Computed values

Crystal; Symmetry; System; Method; Remark; Substitution energy [eV]
monoclinic Sb8Se3; C2/m, No. 12; sulfur replacing selenium (3-fold site), on 1 of 9 sublattice sites; HSE06+D3(BJ); -; 0.00
tetragonal MgCdSe2; P-4m2, No. 115; bismuth replacing selenium, on 1 of 16 sublattice sites; BLYP; doubtful: it includes the strain energy of another functional's geometry; 3.05
alpha-BaZrP2O8; C2/m; Cl substituting for O (site 2 of 3), 1 in 32; MS-PBEl; doubtful: it includes the strain energy of another functional's geometry; 4.46
trigonal Mo2Se3Te; P3m1, No. 156; zirconium replacing molybdenum (next to 3 Se and 3 Te), on 1 of 8 sublattice sites; rev-vdW-DF2; -; -0.61